First-principles data

When C14H13NO5 in P-1 is calculated with r²SCAN+rVV10, the N 2p orbital occupancy per atom is 3.4 and the nitrogen 2p band centre (filled states only, valence band top at zero) is -6.19 eV.